gaseous MnCp(CO)(PH3)⁺, sextet, cation of: carbonyl(cyclopentadienyl)(phosphine)manganese
functional: ωB97X-D3(BJ)
remark: a ground state's spin is unsure
ZPE: 3.212 eV

oxygen-doped SiGe (F-43m) with a dopant concentration of 7.3×10²⁰ atoms/cm³ (3.12% of the germanium replaced), ordered alloy, periodic array of neutral dopants, at the undoped r2SCAN lattice, site symmetry mm2, no spin-orbit coupling
functional: r2SCAN
remark: not checked against measurements
energy separation of the L valley from the lowest conduction band minimum in the undoped crystal: 0.421 eV
doping shift ΔE<sub>L</sub> − ΔE<sub>c</sub> of the CB valley at L relative to the band edge: 0.085 eV

dissociation of adsorbed Ni(CH<sub>2</sub>CHCH<sub>2</sub>)<sub>2</sub> into adsorbed Ni(CH<sub>2</sub>CHCH<sub>2</sub>) and CH<sub>2</sub>CHCH<sub>2</sub> on the Ni/Si-terminated NiSi(111) surface bearing 2.6 N(CH<sub>3</sub>)<sub>2</sub> per nm², A = 1.16 nm²
functional: harmonic transition-state theory on optB88-vdW//rev-vdW-DF2
remark: the same calculation in rev-vdW-DF2 missed its lab check on clean surfaces' barriers; the layer rearranges into a higher form than its reference, and a lower one may exist; no saddle was found on the path; may be too fast, as any rise to the separated fragments isn't counted
log₁₀ of the forward rate constant k<sub>f</sub> (s⁻¹) at 200 °C: 8.4
log₁₀ of the forward rate constant k<sub>f</sub> (s⁻¹) at 300 °C: 9.2
log₁₀ of the forward rate constant k<sub>f</sub> (s⁻¹) at 400 °C: 9.7

ordered Hf<sub>0.5</sub>Zr<sub>0.5</sub>O<sub>2</sub> in No. 7, sulfur incorporated on the oxygen sublattice, polar orthorhombic phase, Hf and Zr in alternate (001) planes, charge +3, spin 1/2, on the O site with 2 Hf and 1 Zr at a mean 2.11 Å, about C1 symmetry, nucleus: O with 1 S at 2.06 Å, 2 Hf at 2.21 to 2.35 Å and 2 Zr at 2.30 to 2.37 Å, 2.06 Å from the atom with the most spin
functional: DD-PBE0 on HSE06 geometries
remark: this charge is never the stable one
isotropic hyperfine parameter a for ¹⁷O: -86.8 MHz
anisotropic part b of the ¹⁷O hyperfine interaction (A∥ = a<sub>iso</sub> + 2b): -48.7 MHz
¹⁷O nuclear quadrupole coupling e²Qq/h: -5.44 MHz
Voronoi spin population of the atom: 0.294 electrons